First-principles data

- SiH3CH3* → CH3* + SiH3* on Si-terminated tetragonal WSi2(112): harmonic transition-state theory on rev-vdW-DF2 (remark: this method missed its lab check on barriers) log10 of the forward rate constant in s⁻¹ (200 °C) -1.5, log10 of the forward rate constant in s⁻¹ (300 °C) 0.7, log10 of the forward rate constant in s⁻¹ (400 °C) 2.2, log10 of the backward rate constant in s⁻¹ (300 °C, per site at unit coverages) -9.1, log10 of the reaction probability per collision from the gas (300 °C) -11.5
- decomposition CH2N* → HCN* + H* over Al-terminated γ-TiAl(110): harmonic transition-state theory on r2SCAN+rVV10//rev-vdW-DF2 (remark: the same calculation in rev-vdW-DF2 missed its lab check on barriers; the slab's lower magnetic state isn't used) log10 of the forward rate constant in s⁻¹ (200 °C) 7.3, log10 of the forward rate constant in s⁻¹ (300 °C) 8.3, log10 of the forward rate constant in s⁻¹ (400 °C) 9.0, log10 of the backward rate constant in s⁻¹ (300 °C, per site at unit coverages) 5.8
- reaction Ta((CH3)3CN)(CH3NCH2)(N(CH3)2)2* → Ta((CH3)3CN)(N(CH3)2)2* + CH3NCH2* on Si-terminated TaSi2(10-12): harmonic transition-state theory on rev-vdW-DF2 (remark: this method missed its lab check on barriers) log10 of the forward rate constant in s⁻¹ (200 °C) 4.3, log10 of the forward rate constant in s⁻¹ (300 °C) 5.7, log10 of the forward rate constant in s⁻¹ (400 °C) 6.8, log10 of the backward rate constant in s⁻¹ (300 °C, per site at unit coverages) -4.3
- reaction Ru(cymene)(tmm)* + O* → Ru(cymene)* + CH2C(CH2)CH2O* on Ru(0001), cymene: p-cymene, tmm: trimethylenemethane: harmonic transition-state theory on r2SCAN+rVV10//rev-vdW-DF2 (remark: the same calculation in rev-vdW-DF2 missed its lab check on barriers; the path may rise further; only an estimate, as no saddle converged) log10 of the forward rate constant in s⁻¹ (200 °C, per site at unit coverages) -0.5, log10 of the forward rate constant in s⁻¹ (300 °C, per site at unit coverages) 2.0, log10 of the forward rate constant in s⁻¹ (400 °C, per site at unit coverages) 3.7, log10 of the backward rate constant in s⁻¹ (300 °C, per site at unit coverages) -13.9
- the reaction CHCHCCHC* → CCHCCHC* + H* on Rh(111): harmonic transition-state theory on r2SCAN+rVV10//rev-vdW-DF2 (remark: the same calculation in rev-vdW-DF2 missed its lab check on barriers; the slab's lower magnetic state isn't used) log10 of the forward rate constant in s⁻¹ (200 °C) 6.3, log10 of the forward rate constant in s⁻¹ (300 °C) 7.5, log10 of the forward rate constant in s⁻¹ (400 °C) 8.4, log10 of the backward rate constant in s⁻¹ (300 °C, per site at unit coverages) 8.7
- splitting of Si(CH3)2* into co-products SiCH3* and CH3* on the (0001) face of cobalt: harmonic transition-state theory on RPBE//rev-vdW-DF2 log10 of the forward rate constant in s⁻¹ (200 °C) 5.3, log10 of the forward rate constant in s⁻¹ (300 °C) 6.5, log10 of the forward rate constant in s⁻¹ (400 °C) 7.4, log10 of the backward rate constant in s⁻¹ (300 °C, per site at unit coverages) 7.1
- reaction Ir(C2H4)(Cp)* → Ir(Cp)* + C2H4* on Si-terminated IrSi(011) (axes b < a < c): harmonic transition-state theory on r2SCAN+rVV10//rev-vdW-DF2 (remark: the same calculation in rev-vdW-DF2 missed its lab check on barriers) log10 of the forward rate constant in s⁻¹ (200 °C) 7.1, log10 of the forward rate constant in s⁻¹ (300 °C) 8.0, log10 of the forward rate constant in s⁻¹ (400 °C) 8.7, log10 of the backward rate constant in s⁻¹ (300 °C, per site at unit coverages) -2.1
- Cp(ads) → cyclo[CCHCHCHCH](ads) + H(ads) on the Si-terminated (111) surface of NiSi2: harmonic transition-state theory on RPBE//rev-vdW-DF2 log10 of the forward rate constant in s⁻¹ (200 °C) -2.4, log10 of the forward rate constant in s⁻¹ (300 °C) 0.1, log10 of the forward rate constant in s⁻¹ (400 °C) 1.9, log10 of the backward rate constant in s⁻¹ (300 °C, per site at unit coverages) 2.5
- elementary step Al(N(CH3)2)Cl2* → Cl* + Al(N(CH3)2)Cl* on the Al termination of Al3Ta(110): harmonic transition-state theory on optB88-vdW//rev-vdW-DF2 (remark: the same calculation in rev-vdW-DF2 missed its lab check on barriers) log10 of the forward rate constant in s⁻¹ (200 °C) 7.9, log10 of the forward rate constant in s⁻¹ (300 °C) 8.8, log10 of the forward rate constant in s⁻¹ (400 °C) 9.4, log10 of the backward rate constant in s⁻¹ (300 °C, per site at unit coverages) 12.7, log10 of the reaction probability per collision from the gas (300 °C) 0.0
- the reaction MoCp2* → Mo(cyclo[CCHCHCHCH])(Cp)* + H* on Si-terminated Mo3Si(110): harmonic transition-state theory on RPBE//rev-vdW-DF2 log10 of the forward rate constant in s⁻¹ (200 °C) 12.4, log10 of the forward rate constant in s⁻¹ (300 °C) 12.6, log10 of the forward rate constant in s⁻¹ (400 °C) 12.8, log10 of the backward rate constant in s⁻¹ (300 °C, per site at unit coverages) 5.2
- the reaction CH2C(O)CHC(O)CHO* → CH2C(O)CHC(O)CO* + H* on Cu(111): harmonic transition-state theory on optB88-vdW//rev-vdW-DF2 (remark: the same calculation in rev-vdW-DF2 missed its lab check on barriers) log10 of the forward rate constant in s⁻¹ (200 °C) 4.4, log10 of the forward rate constant in s⁻¹ (300 °C) 6.0, log10 of the forward rate constant in s⁻¹ (400 °C) 7.1, log10 of the backward rate constant in s⁻¹ (300 °C, per site at unit coverages) 9.2
- reaction PhEt* → cyclo[C(CHCH3)CHCHCHCHCH]* + H* on Mo(111), PhEt: ethylbenzene: harmonic transition-state theory on rev-vdW-DF2 (remark: this method missed its lab check on barriers) log10 of the forward rate constant in s⁻¹ (200 °C) 11.3, log10 of the forward rate constant in s⁻¹ (300 °C) 11.6, log10 of the forward rate constant in s⁻¹ (400 °C) 11.8, log10 of the backward rate constant in s⁻¹ (300 °C, per site at unit coverages) 7.0, log10 of the reaction probability per collision from the gas (300 °C) 0.0
- reaction CH* → C* + H* on Si-terminated C49-TiSi2(021) (axes a < c < b): harmonic transition-state theory on RPBE//rev-vdW-DF2 log10 of the forward rate constant in s⁻¹ (200 °C) -2.3, log10 of the forward rate constant in s⁻¹ (300 °C) 0.4, log10 of the forward rate constant in s⁻¹ (400 °C) 2.3, log10 of the backward rate constant in s⁻¹ (300 °C, per site at unit coverages) 2.3
- the reaction CH2CC* → CHCC* + H* on Si-terminated CoSi2(111): harmonic transition-state theory on r2SCAN+rVV10//rev-vdW-DF2 (remark: the same calculation in rev-vdW-DF2 missed its lab check on barriers) log10 of the forward rate constant in s⁻¹ (200 °C) 2.9, log10 of the forward rate constant in s⁻¹ (300 °C) 4.7, log10 of the forward rate constant in s⁻¹ (400 °C) 5.9, log10 of the backward rate constant in s⁻¹ (300 °C, per site at unit coverages) 6.6
- reaction of adsorbed H2 with adsorbed F to give adsorbed HF and adsorbed H on the (100) surface of TiN terminated by both N and Ti: harmonic transition-state theory on optB88-vdW//rev-vdW-DF2 (remark: the same calculation in rev-vdW-DF2 missed its lab check on barriers; freeing the products takes more than this barrier; DFT didn't follow the whole path; a reactant or product has no intact minimum) log10 of the forward rate constant in s⁻¹ (200 °C, per site at unit coverages) -3.5, log10 of the forward rate constant in s⁻¹ (300 °C, per site at unit coverages) -0.8, log10 of the forward rate constant in s⁻¹ (400 °C, per site at unit coverages) 1.1
- reaction Ni(Cp)* → Ni* + (Cp)* on Al/Ni-terminated NiAl(110) precovered with 12.8 Al per nm², 0.94 nm² of surface per periodic cell: harmonic transition-state theory on rev-vdW-DF2 (remark: this method missed its lab check on clean surfaces' barriers; the barrier may be too high, as the path starts above the reactants' lowest state; the saddle is mainly another motion than the bond's breaking) log10 of the forward rate constant in s⁻¹ (200 °C) 3.0, log10 of the forward rate constant in s⁻¹ (300 °C) 4.8, log10 of the forward rate constant in s⁻¹ (400 °C) 6.1